Crystal & Symmetry & Theory & Elastic shear modulus [GPa] & Young's modulus E [GPa] \\
\hline
As4 Pt1 Te8 Ti8 & R-3m & r²SCAN & 38 & 97 \\
Ag1 Au2 O12 V3 & C2/c & r2SCAN+U & 17 & 42 \\
HfZr2Ru2Pd2 & I4/mmm & r²SCAN & 73 & 194 \\
CdNi12O6(OH)10F4 & C2/m & r2SCAN+U & 36 & 95 \\
BaSr2O3 & P-3m1 & r²SCAN & 50 & 126 \\
Cu3 Li1 N1 & Pm-3m & r²SCAN & 50 & 132 \\
As1 P1 Ru1 Si1 & Pnma & PBEsol & 109 & 266 \\
Hf1 Pd1 & Cmcm & r²SCAN & 35 & 97 \\
In1 Sr7 & Pnma & r²SCAN & 8 & 20 \\
O6 Sc1 Ti8 & P2/m & r²SCAN & 120 & 295 \\
Mg1 Mo1 O6 Pt1 & P-421m & r²SCAN & 72 & 192 \\
Au1 B1 Ge29 Ni26 Pt5 Si2 & Pm & r²SCAN & 69 & 179 \\
MgCuGaSn3As6 & P21 & r2SCAN+rVV10 & 23 & 61 \\
Gd7Cu16ZnO32 & P1 & r2SCAN+U & 64 & 169 \\
Cu1 Mg3 S5 Y1 & Pnnm & r²SCAN & 33 & 86 \\
ScHf2CN2 & P4/nmm & r²SCAN & 195 & 463 \\